the gas-phase protonolysis Ir(Me-amd)(CO)2 + HI → IrI(CO)2 + HMe-amd (HMe-amd: N,N'-dimethylacetamidine, Me-amd: N,N'-dimethylacetamidinate) was studied in ωB97X-D3(BJ), where its R_Ir–N (reacting bond in reactant 1) equals 2.08 Å, its Mayer bond order of the reacting Ir-N bond in the first reactant equals 1.02, its Hirshfeld charge of Ir in the first reactant equals 0.06 e, its d(H–I) of the reacting bond in the second reactant equals 1.61 Å and its Mayer bond order (MBO) of the reactive H–I bond in the second reactant equals 0.99.